DFT results

* ZnScAlO4 (space group Imma): r2SCAN elastic tensor component C44 117 GPa, elastic tensor component C55 117 GPa, elastic tensor component C66 61.9 GPa
* Sr₃Ag₄Zn₂ (space group C2/m): r2SCAN elastic tensor component C46 0.5 GPa